Calculated properties

crystal	space group	method	conduction-band effective mass [m0]
In<sub>2</sub>CdPbBr<sub>6</sub>	P4mm	r2SCAN+rVV10	0.41
CuRbF<sub>5</sub>	P4/mmm	r2SCAN	0.81